First-principles data

Compound  Method  Charge state with the lowest formation energy at midgap E<sub>F</sub> [e]  Highest thermodynamically stable charge state [e]  Stable charge state, min. [e]
Nb substitutional at the W site of freestanding single-layer 2H-WSe<sub>2</sub>  HSE06 hybrid DFT  -1  0.00  -1
a vacancy of S in free-standing monolayer MoS2 (2H) under 2% biaxial tension  HSE06 hybrid DFT  0.00  0.00  -1